Calculated properties

r²SCAN molecular dynamics predicts that a recoiling C atom in SiC (F-43m) (bonded to 4 Si, 184-atom cell at 0 K, kicked about 3° off [111], 68° from pointing at a bonded neighbour, on a line that passes 1.6 Å from the Si atom 3.2 Å ahead, one trajectory after a recoil of 20.6 eV) has a PKA displacement magnitude Δr(t = 272.25 fs) of 2.86 Å. optB88-vdW//rev-vdW-DF2 gives the reaction Mo((CH3)3CN)* → Mo(CH3C(CH2)(CH3)N)* + H* on Mo(321) (remark: the same calculation in rev-vdW-DF2 missed its lab check) an intrinsic activation energy of the surface step, from the adsorbed reactant of 0.83 eV. transition-state theory on rev-vdW-DF2//r²SCAN+rVV10 predicts that the reaction N-H* + Ru(EtCp)2 → N-Ru(EtCp)* + EtCpH (Ru(EtCp)2 = bis(ethylcyclopentadienyl)ruthenium) at a full inhibitor layer of HCOOH (bound by HCOOH + NH2* → CHO2* + NH3; 4.3 per nm²), less one molecule per cell, on amorphous Si3N4 surface with 4.3 NH2 nm⁻² and 4.3 NH nm⁻² (at a gas pressure of 10 Pa, in a 1.16 nm² simulation cell) (remark: not checked against measurements; an unconfirmed saddle; its edge-sharing tetrahedra may be unusually reactive; one patch of a glass that a learned potential made; the slab has a lower form; with estimated vibrations) has a lg(k_rev/s⁻¹), T = 250 °C of 3.5 and a log10 of the reactive uptake coefficient at 250 °C of -24.6. HSE06 on r²SCAN geometries predicts that an In atom (bonded to 5 O at 2.11 to 2.17 Å) in amorphous indium zinc oxide with an atomic In:Zn ratio of 5:1 (quenched sample no. 2, free of defects) (remark: such values missed their lab check, which had only other elements; a learned potential made the glass) has a ¹¹⁵In nuclear quadrupole coupling constant (C_Q) of -176 MHz. optB88-vdW//rev-vdW-DF2 gives COH/δ-Ni2Si(100) (Ni-terminated, axes b < a < c) (remark: the same calculation in rev-vdW-DF2 missed its lab check) an E_form (ref. CH4(g), H2O(g), H2(g)) of 2.25 eV. optB86b-vdW gives a bilayer of α-In2Se3-type Ga2Se3 (fourfold side up) on α-In2Se3-type Ga2Se3 (fourfold side down) in AbBcA BaCcB stacking (sites lettered from the bottom, anions in capitals) (remark: not checked against measurements) a vacuum-aligned VBM (upper-side vacuum) of -4.960 eV and a CB edge position vs. top vacuum level of -4.215 eV. rev-vdW-DF2 predicts that gaseous Cu2C4H6O4 in the saturated vapor over solid Cu(OAc) (chain structure, space group P21/m, 4 formula units per primitive cell) (remark: this method missed its lab check on differences between like compounds; melting and decomposition are ignored; this method overstates metal-organics' vapor pressures, on average over tenfold; a free molecule has an imaginary mode; this functional's sublimation energies depend on the pseudopotentials) has a mole fraction in the saturated vapor at a total pressure of 1 Torr of 1. r²SCAN-D4//ωB97X-D3(BJ) predicts that the gas-phase dissociative ionization e⁻ + ZnEt(nBu) → ZnEt⁺ + nBu + 2 e⁻ (remark: not checked against measurements) has a thermodynamic threshold energy at 0 K of 9.72 eV. DFT (r2SCAN) predicts that a missing In atom neighboring a N atom occupying an O lattice site (V_{In}–N_{O}) in GaInO4Zn (P2/m) (ordered cation distribution, stable (not metastable) configuration for each charge state) (remark: the supercell may bias an open shell's anisotropy; not checked against measurements) has a slope of defect formation energy vs. (001) biaxial tensile strain, charge state +1, Fermi level at VBM of 116 meV/% and a strain sensitivity of the charged-state formation energy at the VBM, q = +1, uniaxial tensile stress along [100], signed per unit tensile strain of -31 meV/%. transition-state theory on r²SCAN+rVV10 (no better than guessing on published processes) gives the initial uptake of tetrakis(dimethylamido)hafnium after the inhibitor trimethoxy(propyl)silane (100 Pa; a full layer wherever it stays) on bare W(110) vs. a-HfO2 (6.7 OH/nm²) (10 Pa precursor partial pressure) (remark: this method missed its lab check on sticking probabilities; first steps on ideal surfaces, not a film's selectivity; one patch of a glass that a learned potential made; the limits are for a further step that takes 1 s or no time; this approach missed its lab check on selectivity) a lower bound on the base-10 logarithm of the uptake rate on W(110) relative to HfO2 at 150 °C of -1.4 and an upper limit of the common logarithm of the uptake rate on W(110) divided by that on HfO2, 150 °C of 10.4. (RPA+rSE)@PBEsol//r²SCAN+rVV10 predicts that the reaction HCl(g) → HCl(surface, split or whole) on α-quartz SiO2(0001) with 9.7 geminal silanols per nm², after adsorbing 1.4 HCl per nm² (1.44 nm² cell) (remark: not checked against measurements) has a mean reaction energy between zero coverage and this coverage of -0.21 eV. transition-state theory on rev-vdW-DF2//r²SCAN+rVV10 gives RuO4 adsorbed on F-terminated amorphous Al2O3 (7.2 F nm⁻²) (slab cell with a surface area of 1.11 nm²) (remark: not checked against measurements; one patch of a glass that a learned potential made; the slab has a lower form) an activation energy for molecular desorption from the Arrhenius equation at 250 °C of 0.64 eV, a log10 of the molecular desorption rate constant in s⁻¹ at 150 °C of 8.4, a log10 of the molecular desorption rate constant in s⁻¹ at 250 °C of 9.9, a log10 of the molecular desorption rate constant in s⁻¹ at 350 °C of 10.8 and a log10 of the molecular desorption rate constant in s⁻¹ at 450 °C of 11.5. scalar-relativistic PBE0 gives a single gas-phase pair of neutral Be and Rb atoms (most stable electronic state found, E = 0 for the dissociated atoms) (remark: not checked against measurements) a pair potential V(r) at r = 1.4 Å of 10.62 eV, a pair potential V(r) at r = 1.5 Å of 7.918 eV, a pair potential V(r) at r = 1.6 Å of 6.124 eV, a pair potential V(r) at r = 1.8 Å of 3.936 eV, a pair potential V(r) at r = 2 Å of 2.482 eV and a pair potential V(r) at r = 2.2 Å of 1.503 eV. HISS predicts that interstitial O in amorphous Ga2O3 (at a site where it rests at charge 0 as a peroxide ion, with O bonded to Ga at 1.93 Å, Ga at 2.05 Å, and O bonded to Ga at 1.85 Å, Ga at 2.02 Å) (remark: a learned potential made the glass; not checked against measurements, and a related check on crystals missed; a single hole may be bound too weakly; one site in one model) has a charge-state transition level (-/0) under the CBM of 1.79 eV, a charge-state transition level (2-/-) under the CBM of 2.64 eV, a charge-state transition level (-/0) referenced to the VBM of 2.93 eV and a charge-state transition level (2-/-) referenced to the VBM of 2.08 eV. r²SCAN-D4//ωB97X-D3(BJ) gives the gas-phase dissociative ionization e⁻ + Al(NEtMe)2 → Al(NEtMe)⁺ + NEtMe + 2 e⁻ (remark: not checked against measurements) a thermodynamic threshold energy at 0 K of 9.65 eV. ωB97M-V/SMD//B3LYP-D4 gives the aqueous cleavage of the Si-O bond of Si(CH3)(OH)2-OSiH3 (a cluster model of a low-k organosilicate) by NH2OH (by its O) (3 additional explicit water molecules, 1 M etchant, associative mechanism) (remark: this method missed its lab check; the change with temperature is unreliable) a Gibbs free energy of activation ΔG‡ at 80 °C for the greatest climb from the reactants or any previously reached minimum of 110.1 kJ/mol and a log10(k_Eyring/s⁻¹) per bond at 80 °C with 1 mol/L etchant of -3.4. HSE06 on r²SCAN geometries gives an O atom (bonded to 3 Ga at 1.81 to 1.94 Å) in amorphous phase of In-Ga-Zn-O with 1:4:1 cation stoichiometry (quenched sample no. 2, free of defects) (remark: such values missed their lab check; a learned potential made the glass) a nuclear quadrupole coupling constant C_Q of ¹⁷O of 3.79 MHz. ωB97M-V//ωB97X-D3(BJ) gives the gas-phase reaction RuO4 + SiCl(OSiH3)3 → RuO3(OSi(OSiH3)3)Cl (second reactant: a molecular model of a chloride; surface modeled: silica) (remark: not checked against measurements) a H(TS) − H(separated reactants) at 298 K on the singlet (S = 0) surface of 126.8 kJ/mol. ωB97M-V//ωB97X-D3(BJ) gives dissociative ionization of gas-phase SiH(NH2) by electron impact to give Si(NH2)⁺ + H + 2e⁻ (remark: not checked against measurements) a thermodynamic threshold energy at 0 K of 9.87 eV. ωB97X-D3(BJ) gives the product complex of the gas-phase abstraction TiCl4 + SiH3 → TiCl3 + SiH3Cl (doublet) a length of the Ti–Cl bond that is cleaved in the reaction of 2.48 Å, a Mayer bond order (MBO) of the Ti–Cl bond cleaved during the reaction of 0.44, a Si-Cl internuclear distance for the bond formed in going from reactants to products of 2.13 Å and a Si-Cl MBO (bond formed on reaction) of 0.88. ωB97M-V//ωB97X-D3(BJ) gives gaseous OsCl3 (name: osmium trichloride) (remark: not checked against measurements) a VIE of 9.47 eV, an adiabatic ionization potential of 8.92 eV, a vertical electron affinity of 2.65 eV and an EA (adiabatic) of 3.09 eV. B3LYP-D4/C-PCM with no outer waters predicts that [Mo(OH)5(H2O)]⁻ in aqueous solution (distorted octahedral, triplet) has a shortest Mo–O(hydroxide) distance of 1.937 Å, a max. molybdenum–hydroxide bond length r(Mo–OH) of 2.077 Å and a Mo–O(water) bond distance of 2.343 Å. LAK on r²SCAN geometries gives an O atom (bonded to 3 In and 1 Zn at 2.00 to 2.27 Å) in amorphous phase of In-Ga-Zn-O with 3:1:2 cation stoichiometry (quenched sample no. 1, free of defects) (remark: such values missed their lab check; a learned potential made the glass) a nuclear quadrupole coupling constant C_Q of ¹⁷O of -1.62 MHz. DFT (LDA) gives a coherent, periodic (001) multilayer of perovskite-phase SrTiO3 and SrZrO3 (1 and 1 cation planes in turn, stress-free, space group Pc, pseudocubic axes a ≤ b, single domain at 0 K and fixed strain) (remark: the same calculation in r2SCAN+rVV10 missed its lab check; the cell is polar, so this may be a frozen ferroelectric's response; its symmetry isn't settled; omits the quantum motion that keeps real SrTiO3 non-polar) a mean out-of-plane relative permittivity over a field sweep of ±1 MV cm⁻¹ of 53.6, a polarization induced by 1 MV/cm (normal to the layers, in the stiffer sense) of 4.60 μC/cm², an energy density stored at 1 MV/cm (normal to the layers, in the stiffer sense) of 2.31 J/cm³, a polarization induced by 1 MV/cm (normal to the layers, in the softer sense) of 4.71 μC/cm² and an energy density stored at 1 MV/cm (normal to the layers, in the softer sense) of 2.37 J/cm³. harmonic transition-state theory on RPBE//rev-vdW-DF2 predicts that CH4(ads) → CH3(ads) + H(ads) on the Ni(111) surface has a log10 kf(200 °C) in s⁻¹ of 0.3, a log10 kf(300 °C) in s⁻¹ of 2.1, a log10 kf(400 °C) in s⁻¹ of 3.4, a log10 of the reverse rate coefficient in s⁻¹ per surface site at 300 °C, for unit coverages of the reacting species of 7.8 and a log10 of the reactive sticking probability at 300 °C of -11.2. PBEsol ΔSCF on r²SCAN+rVV10 geometries gives an O atom (bonded to H, and to 2 Al and Ni of the surface) of intact adsorbed OH on NiAl(110) (clean surface) (θ = 1.08 nm⁻²) (remark: not checked against measurements) an O 1s BE shift from O with 2 bonded H neighbors in H2O vapor (WF of the adsorbate-free surface added) of -2.70 eV. RPBE on rescaled r²SCAN geometries gives a free-standing [2-1-10] NW (diameter 0.81 nm) of Os (P63/mmc) (periodic cell containing 10 atoms) (remark: functionals differ widely on its moments; its moments gain little, and may vanish with more k-points) a max. site magnetic moment of 0.00 μB. rev-vdW-DF2 gives the surface reaction CNH(ads) → CN(ads) + H(ads) on C49-TiSi2(021) with Si termination (lattice parameters a < c < b) a N-H bond length in the transition state (breaking bond) of 1.29 Å, a magnitude of the imaginary frequency at the transition state in the rigid-slab approximation of 889 cm-1, a total net Bader charge of the adsorbed species in the TS geometry of -1.07 e and a ΔZPE‡ (forward) of -0.20 eV. DFT (r2SCAN) gives a Si atom occupying a Hf lattice site (Si_{Hf}) in monoclinic HfO2 (P21/c) (N↑ − N↓ equivalent to 1 μB at q = +1 and 0 μB at q = 0) (remark: such values missed their lab check) an effective phonon energy ħΩ in charge state +1, along the +1/0 configuration coordinate of 24 meV, an E_rel (q = 0, from the q = +1 geometry) of 1.31 eV, a SHR in charge state 0, from the geometry of charge state +1 of 37, an effective phonon energy ħΩ in charge state 0, along the +1/0 configuration coordinate of 31 meV and an emission FWHM at 0 K for electron capture in charge state +1 of 0.59 eV. ωB97M-V//ωB97X-D3(BJ) predicts that the gas-phase protolysis Cu(Me-amd) + N2H4 → Cu(NH2NH) + HMe-amd (HMe-amd: N,N'-dimethylacetamidine, Me-amd: N,N'-dimethylacetamidinate) (remark: this method missed its lab check on activation energies; the saddle lies below the separated products) has a H(TS) − H(separated reactants) at 298 K on the singlet (S = 0) surface of -76.5 kJ/mol. RPBE//rev-vdW-DF2 predicts that the reaction Nb(N(CH3)2)5(g) + 2 SiCl4(g) + 3/2 H2(g) → NbSi2(s) + 5 HCN(g) + 5 CH4(g) + 8 HCl(g) (remark: this method missed its lab check, putting depositions too far uphill) has a ΔE_elec of reaction of 8.05 eV, a reaction Gibbs energy at 200 °C with all gaseous species at partial pressures of 1 bar of -2.83 eV, a reaction Gibbs energy at 300 °C with all gaseous species at partial pressures of 1 bar of -4.83 eV and a reaction Gibbs energy at 400 °C with all gaseous species at partial pressures of 1 bar of -6.82 eV. rev-vdW-DF2//r²SCAN+rVV10 predicts that the reaction Ru(dmbd)(CO)3 → Ru(dmbd)(CO)2* + CO* (Ru(dmbd)(CO)3 = tricarbonyl(2,3-dimethylbutadiene)ruthenium) on pristine Co(0001) (slab cell with a surface area of 0.84 nm²) (remark: r2SCAN+rVV10 missed its lab check on barriers) has an activation energy Ea referenced to the adsorbed state of 0.09 eV and an apparent barrier (transition state vs. separated reactants) of -2.46 eV.